Simulation summary

Compound, Case, Method, Remark, Result
the reaction CHCCHCHCC* → CCHCHCC* + CH* on Ru(10-11), -, harmonic transition-state theory on RPBE//rev-vdW-DF2, -, log10 k_fwd (s⁻¹) at 200 °C 4.6; log10 k_fwd (s⁻¹) at 300 °C 6.2; log10 k_fwd (s⁻¹) at 400 °C 7.3; log10 of the reverse reaction rate per site in s⁻¹ at unit coverages and 300 °C -0.3
the reaction cyclo[CH2CH2CH2CH2CHCH]* → cyclo[CH2CH2CH2CHCHCH]* + H* on N/Ti-terminated TiN(100), -, harmonic transition-state theory on RPBE//rev-vdW-DF2, "the reactant is unbound in this method, so this means little", log10 k_fwd (s⁻¹) at 200 °C -2.9; log10 k_fwd (s⁻¹) at 300 °C -0.3; log10 k_fwd (s⁻¹) at 400 °C 1.5
decomposition of surface-bound Mo(OH) to Mo* and OH* on Si-terminated tetragonal MoSi2 (112), -, harmonic transition-state theory on r2SCAN+rVV10//rev-vdW-DF2, the same calculation in rev-vdW-DF2 missed its lab check on barriers; the saddle is mainly another motion than the bond's breaking, log10 k_fwd (s⁻¹) at 200 °C -1.5; log10 k_fwd (s⁻¹) at 300 °C 0.9; log10 k_fwd (s⁻¹) at 400 °C 2.6; log10 of the reverse reaction rate per site in s⁻¹ at unit coverages and 300 °C 2.8
"CNH2(a) → NH2(a) + C(a) on RuSi(110) (CsCl prototype, Ru/Si termination)", -, harmonic transition-state theory on rev-vdW-DF2, this method missed its lab check on barriers; the surface itself rearranges, log10 k_fwd (s⁻¹) at 200 °C -0.9; log10 k_fwd (s⁻¹) at 300 °C 1.6; log10 k_fwd (s⁻¹) at 400 °C 3.4
dissociation of adsorbed NCCN into 2 adsorbed CN on Ir(111), -, harmonic transition-state theory on r2SCAN+rVV10//rev-vdW-DF2, the same calculation in rev-vdW-DF2 missed its lab check on barriers, log10 k_fwd (s⁻¹) at 200 °C 5.6; log10 k_fwd (s⁻¹) at 300 °C 6.8; log10 k_fwd (s⁻¹) at 400 °C 7.7; log10 of the reverse reaction rate per site in s⁻¹ at unit coverages and 300 °C -0.5
surface reaction SiF2(CH3)2_ads → SiF2CH3_ads + CH3_ads over Mo(110), -, harmonic transition-state theory on optB88-vdW//rev-vdW-DF2, the same calculation in rev-vdW-DF2 missed its lab check on barriers; DFT didn't follow the whole path, log10 k_fwd (s⁻¹) at 200 °C 3.7; log10 k_fwd (s⁻¹) at 300 °C 4.9; log10 k_fwd (s⁻¹) at 400 °C 5.8; log10 of the reverse reaction rate per site in s⁻¹ at unit coverages and 300 °C -2.1; log10 of the reactive sticking probability at 300 °C -6.5
the reaction H2* → 2 H* on Si-terminated CoSi2(111), -, harmonic transition-state theory on RPBE//rev-vdW-DF2, the saddle is mainly another motion than the bond's breaking, log10 k_fwd (s⁻¹) at 200 °C 4.0; log10 k_fwd (s⁻¹) at 300 °C 5.1; log10 k_fwd (s⁻¹) at 400 °C 6.0; log10 of the reverse reaction rate per site in s⁻¹ at unit coverages and 300 °C 3.9; log10 of the reactive sticking probability at 300 °C -6.6
the reaction Al(hfac)(CH3)2* → Al(hfac)(CH3)* + CH3* on Cu(111), hfac: hexafluoroacetylacetonate, harmonic transition-state theory on optB88-vdW//rev-vdW-DF2, the same calculation in rev-vdW-DF2 missed its lab check on barriers, log10 k_fwd (s⁻¹) at 200 °C 4.0; log10 k_fwd (s⁻¹) at 300 °C 5.1; log10 k_fwd (s⁻¹) at 400 °C 5.9; log10 of the reverse reaction rate per site in s⁻¹ at unit coverages and 300 °C 5.5; log10 of the reactive sticking probability at 300 °C -5.6
"cleavage of hydrogen from surface-bound C2H5, with CH3CH and H both staying adsorbed, on NiSi2(111) terminated by silicon", -, harmonic transition-state theory on r2SCAN+rVV10//rev-vdW-DF2, the same calculation in rev-vdW-DF2 missed its lab check on barriers, log10 k_fwd (s⁻¹) at 200 °C -6.2; log10 k_fwd (s⁻¹) at 300 °C -2.9; log10 k_fwd (s⁻¹) at 400 °C -0.6; log10 of the reverse reaction rate per site in s⁻¹ at unit coverages and 300 °C 5.9
the reaction CCHCHCHCCH2CH2CHO* + O* → CCHCHCHCCH2CH2CO* + OH* on Rh(111), -, harmonic transition-state theory on optB88-vdW//rev-vdW-DF2, the same calculation in rev-vdW-DF2 missed its lab check on barriers, "200 °C forward rate constant per site at unit coverages, log10(k/s⁻¹) 4.3; 300 °C forward rate constant per site at unit coverages, log10(k/s⁻¹) 5.9; 400 °C forward rate constant per site at unit coverages, log10(k/s⁻¹) 7.1; log10 of the reverse reaction rate per site in s⁻¹ at unit coverages and 300 °C 1.9"
elementary step MoCl5* + H* → MoCl4* + HCl* on β-Mo2N(001) with mixed Mo/N termination, -, harmonic transition-state theory on rev-vdW-DF2, "this method missed its lab check on barriers; only an estimate, as no saddle converged; further bonds break past the saddle", "200 °C forward rate constant per site at unit coverages, log10(k/s⁻¹) -4.3; 300 °C forward rate constant per site at unit coverages, log10(k/s⁻¹) -0.9; 400 °C forward rate constant per site at unit coverages, log10(k/s⁻¹) 1.4; log10 of the reverse reaction rate per site in s⁻¹ at unit coverages and 300 °C 7.1"
reaction AlCpCl2* → AlCpCl* + Cl* on Al/Sc-terminated Al3Sc(111), -, harmonic transition-state theory on RPBE//rev-vdW-DF2, -, log10 k_fwd (s⁻¹) at 200 °C 11.2; log10 k_fwd (s⁻¹) at 300 °C 11.4; log10 k_fwd (s⁻¹) at 400 °C 11.6; log10 of the reverse reaction rate per site in s⁻¹ at unit coverages and 300 °C 10.0; log10 of the reactive sticking probability at 300 °C -1.0
TiCl4* -> TiCl3* + Cl* on γ-TiAl(110) with Al termination, -, harmonic transition-state theory on r2SCAN+rVV10//rev-vdW-DF2, the same calculation in rev-vdW-DF2 missed its lab check on barriers; the slab's lower magnetic state isn't used, log10 k_fwd (s⁻¹) at 200 °C 6.4; log10 k_fwd (s⁻¹) at 300 °C 7.7; log10 k_fwd (s⁻¹) at 400 °C 8.5; log10 of the reactive sticking probability at 300 °C 0.0
fragmentation of surface-bound CNH into surface-bound NH and a carbon adatom on the nickel-terminated (100) face of delta-Ni2Si (axes chosen so that b < a < c), -, harmonic transition-state theory on optB88-vdW//rev-vdW-DF2, the same calculation in rev-vdW-DF2 missed its lab check on barriers, log10 k_fwd (s⁻¹) at 200 °C -7.0; log10 k_fwd (s⁻¹) at 300 °C -3.5; log10 k_fwd (s⁻¹) at 400 °C -1.1; log10 of the reverse reaction rate per site in s⁻¹ at unit coverages and 300 °C 4.3
reaction MoOCl4* + SiCl3* → MoOCl3* + SiCl4* on the Si-terminated Mo3Si(110) surface, -, harmonic transition-state theory on r2SCAN+rVV10//rev-vdW-DF2, the same calculation in rev-vdW-DF2 missed its lab check on barriers, "200 °C forward rate constant per site at unit coverages, log10(k/s⁻¹) 5.0; 300 °C forward rate constant per site at unit coverages, log10(k/s⁻¹) 6.4; 400 °C forward rate constant per site at unit coverages, log10(k/s⁻¹) 7.3; log10 of the reverse reaction rate per site in s⁻¹ at unit coverages and 300 °C 11.3"
surface reaction CH3CHCH_ads → CH2CHCH_ads + H_ads on C54-type TiSi2(131) terminated by both Si and Ti atoms (axis convention a < b < c), -, harmonic transition-state theory on optB88-vdW//rev-vdW-DF2, the same calculation in rev-vdW-DF2 missed its lab check on barriers, log10 k_fwd (s⁻¹) at 200 °C 10.2; log10 k_fwd (s⁻¹) at 300 °C 10.7; log10 k_fwd (s⁻¹) at 400 °C 11.0; log10 of the reverse reaction rate per site in s⁻¹ at unit coverages and 300 °C 10.2
decomposition of adsorbed Al(N(CH3)2)(acac) to adsorbed Al(acac) and N(CH3)2 fragments on CoAl(110) with Al/Co termination, acac: acetylacetonate, harmonic transition-state theory on rev-vdW-DF2, this method missed its lab check on barriers, log10 k_fwd (s⁻¹) at 200 °C 3.7; log10 k_fwd (s⁻¹) at 300 °C 5.2; log10 k_fwd (s⁻¹) at 400 °C 6.4; log10 of the reverse reaction rate per site in s⁻¹ at unit coverages and 300 °C 8.4
"cleavage of nitrogen from surface-bound CCN, with C2 and N both staying adsorbed, on Al3Ti(110) terminated by aluminum", -, harmonic transition-state theory on optB88-vdW//rev-vdW-DF2, the same calculation in rev-vdW-DF2 missed its lab check on barriers, log10 k_fwd (s⁻¹) at 200 °C -1.6; log10 k_fwd (s⁻¹) at 300 °C 1.0; log10 k_fwd (s⁻¹) at 400 °C 2.8; log10 of the reverse reaction rate per site in s⁻¹ at unit coverages and 300 °C 1.1
dissociation of adsorbed CH3CNCH2 into adsorbed CH2CNCH2 and H on the Ni/Si-terminated NiSi(111) surface, -, harmonic transition-state theory on r2SCAN+rVV10//rev-vdW-DF2, the same calculation in rev-vdW-DF2 missed its lab check on barriers, log10 k_fwd (s⁻¹) at 200 °C 3.7; log10 k_fwd (s⁻¹) at 300 °C 5.2; log10 k_fwd (s⁻¹) at 400 °C 6.3
the reaction Al(Me-amd)(CH3)* → Al(CH3)* + Me-amd* on Al/Ni-terminated NiAl(110), "Me-amd: N,N'-dimethylacetamidinate", harmonic transition-state theory on rev-vdW-DF2, this method missed its lab check on barriers; DFT didn't follow the whole path, log10 k_fwd (s⁻¹) at 200 °C 5.5; log10 k_fwd (s⁻¹) at 300 °C 6.6; log10 k_fwd (s⁻¹) at 400 °C 7.3; log10 of the reverse reaction rate per site in s⁻¹ at unit coverages and 300 °C 9.7
reaction cyclo[CH2CH2CH2CHCH]* → cyclo[CH2CH2CHCHCH]* + H* on N-terminated ε-TaN(10-11), -, harmonic transition-state theory on RPBE//rev-vdW-DF2, -, log10 k_fwd (s⁻¹) at 200 °C 6.4; log10 k_fwd (s⁻¹) at 300 °C 7.6; log10 k_fwd (s⁻¹) at 400 °C 8.4; log10 of the reverse reaction rate per site in s⁻¹ at unit coverages and 300 °C 3.3; log10 of the reactive sticking probability at 300 °C -4.7
the reaction Cu(dmap)2* → Cu(CH3N(CH3)CH2C(CH3)O)(dmap)* + H* on Al-terminated θ-CuAl2(001) precovered with 5.5 CH3 per nm², "1.83 nm² cell, dmap: 1-dimethylamino-2-propoxide", harmonic transition-state theory on rev-vdW-DF2, "this method missed its lab check on clean surfaces' barriers; the surface itself rearranges; the layer rearranges into a higher form than its reference, and a lower one may exist; may be too fast, as any rise to the separated fragments isn't counted", "log10 k_fwd (s⁻¹) at 200 °C -5.3; log10 k_fwd (s⁻¹) at 300 °C -2.0; log10 k_fwd (s⁻¹) at 400 °C 0.3; log₁₀ of the reaction probability per gas-surface collision at 300 °C, without blocking by the layer 0.0"
"cleavage of hydrogen from surface-bound SiH3I, with SiH2I and H both staying adsorbed, on NbSi2(10-12) terminated by silicon", -, harmonic transition-state theory on optB88-vdW//rev-vdW-DF2, the same calculation in rev-vdW-DF2 missed its lab check on barriers; it probably has a faster way to split; the saddle is mainly another motion than the bond's breaking, log10 k_fwd (s⁻¹) at 200 °C 10.9; log10 k_fwd (s⁻¹) at 300 °C 11.1; log10 k_fwd (s⁻¹) at 400 °C 11.2; log10 of the reactive sticking probability at 300 °C -0.4
the reaction SiBrCH3* → SiCH3* + Br* on Si-terminated tetragonal WSi2(112), -, harmonic transition-state theory on rev-vdW-DF2, this method missed its lab check on barriers, log10 k_fwd (s⁻¹) at 200 °C 10.2; log10 k_fwd (s⁻¹) at 300 °C 10.6; log10 k_fwd (s⁻¹) at 400 °C 10.8; log10 of the reverse reaction rate per site in s⁻¹ at unit coverages and 300 °C 7.9